First-principles data

Crystal  Symmetry  System  Method  Remark  Result
Sc3O  P6322  neutral Sc vacancy, 24-atom cell, O-rich  mBEEF  doubtful: it includes the strain energy of another functional's geometry  defect formation energy -0.15 eV
HfTeSe4  P2/m  -  rVV10  -  energy of formation -0.61 eV per atom
zirconium aluminum nitride Zr4AlN2  Cmcm  neutral Zr vacancy (V(Zr)) (3-fold site), 28-site supercell, all Δμ = 0 relative to the elemental phases  DFT (r2SCAN)  -  defect formation energy 2.61 eV
AlBN2  P-4m2  neutral B vacancy (V(B)), supercell of 32 atoms  LMBJ  doubtful: the cell, or its vacuum, may be too small for this result  net spin moment of the cell 1 μB; largest spin moment on one atom 0.390 μB
scandium niobium boride ScNbB3  Cmcm  -  PET-MAD-S 1.6 (machine-learned potential)  -  volume 10.6 Å³ per atom
HMnCl3  P-1  -  HISS  not the ground state  largest spin moment on one atom 4.613 μB
L12 Ir3V  -  -  vdW-DF  -  density of states within about 0.4 eV of the Fermi level 0.744 states/eV per atom
Pt4Mg8YCaSr2  Cm  -  DFT (PBEsol)  -  energy of formation -0.60 eV per atom
Zn2STe  P3m1  -  DFT (PBEsol)  -  lattice constant a 4.040 Å; lattice constant c 26.52 Å
TiHf6C5N2  Cm  neutral N vacancy (V(N)) (next to 3 Hf and 3 Ti), supercell of 42 atoms  DFT (PBEsol)  doubtful: the average over energy may be far from the value at the Fermi level itself, and can even change the other way  density of states within about 0.4 eV of the Fermi level 0.176 states/eV per atom
ordered Ta0.2Nb0.8C  R-3m  neutral Nb vacancy (V(Nb)) (site 2 of 2), 40-site supercell, all Δμ = 0 relative to the elemental phases  DFT (PBEsol)  -  defect formation energy 5.18 eV
Al7GaN7As  Pm  neutral interstitial Al (Al(i)), supercell of 32 atoms  TASK  -  theoretical gap between filled and empty levels 0.000 eV
intermetallic Sr4PdZn3  Pmm2  neutral Zn vacancy (V(Zn)) (site 1 of 3), supercell of 32 atoms  hybrid DFT (HSE06)  -  density of states within about 0.4 eV of the Fermi level 0.580 states/eV per atom
Ta2NbO6  P42/mnm  -  r2SCAN+D3(BJ)  -  volume 11.7 Å³ per atom
Pb6Se5Te  Pmmm  neutral Pb vacancy (V(Pb)) (site 4 of 4), supercell of 24 atoms  hybrid DFT (HSE06)  -  theoretical widest gap near the Fermi level 0.709 eV; theoretical gap between filled and empty levels 0.000 eV
tin titanium niobium sulfide SnTiNb2S8  -  nanosheet  TM  -  density of states within about 0.4 eV of the Fermi level 0.380 states/eV per atom
(100)-oriented intermetallic Zr2IrZn surface  P21/m  10.1 Å slab  SG4  -  density of states within about 0.2 eV of the Fermi level 0.814 states/eV per atom
tin gallium sulfide SnGa4S7  Pc  P-for-S substitution (P(S)) (site 4 of 7), substituted fraction x = 1/14  DFT (r2SCAN)  -  substitution energy 2.13 eV
WTaS3Te  P1  -  r2SCAN+rVV10  -  lattice constant a 3.274 Å; lattice constant b 5.760 Å; lattice constant c 13.65 Å
manganese titanium vanadium selenide MnTiVSe4  P1  Zr-for-Ti substitution (Zr(Ti)), substituted fraction x = 1/4  r2SCAN+rVV10  doubtful: it includes the strain energy of another functional's geometry  substitution energy -0.60 eV
calcium niobium nitride Ca3NbN3  Cmcm  O-for-N substitution (O(N)) (6-fold site), substituted fraction x = 1/12  GAM  doubtful  net spin moment of the cell 0.015 μB; largest spin moment on one atom 0.005 μB
Sn2Pb5Se2Te5  Cm  Na-for-Pb substitution (Na(Pb)) (site 5 of 5), substituted fraction x = 1/15  PET-OMat-S (machine-learned potential)  -  substitution energy -0.87 eV
TaW3B4  Cm  -  DFT (PBEsol)  -  volume 10.5 Å³ per atom
intermetallic Pd6MgIn  Cmmm  -  DFT (PBEsol)  -  bulk modulus 162 GPa
(100)-oriented intermetallic Au8In surface  C2/m  12.9 Å slab  HSE12s  -  work function 4.76 eV
K4Pd2TeSe3  Cm  -  DFT (r2SCAN)  -  theoretical band gap 1.13 eV
tantalum molybdenum selenide TaMoSe4  Pmma  nanosheet, 2L  HSE06+D3(BJ)  -  density of states within about 0.2 eV of the Fermi level 0.388 states/eV per atom
Te2O3F2  P-1  nanosheet, 2L  HSE06+D3  -  ionization potential 8.12 eV
(010)-oriented Ga2InP2Sb surface  Imm2  8.2 Å slab  PET-MAD-S 1.6+D3(BJ) (machine-learned potential)  -  surface energy 0.76 J/m²
SnGe7Si4  Pm  As-for-Si substitution (As(Si)) (next to 3 Ge and 1 Si), 12.5% As doping  DFT (r2SCAN)  -  lattice constant a 7.002 Å; lattice constant b 4.017 Å; lattice constant c 9.795 Å; mean distance from the doped site to its 4 nearest neighbours 2.492 Å; change in volume per atom 1.174 %
scandium palladium arsenide Sc5Pd2As  Fmmm  neutral Pd-on-Sc antisite (Pd(Sc)) (11-fold site), 32-site supercell, all Δμ = 0 relative to the elemental phases  rMS-RPBEl  doubtful: it includes the strain energy of another functional's geometry  defect formation energy 0.12 eV
intermetallic Fe9PtNi2  P4/mmm  -  DFT (PBEsol)  -  density of states within about 0.4 eV of the Fermi level 1.033 states/eV per atom; spin polarisation near the Fermi level -44.94 %; largest spin moment on one atom 2.719 μB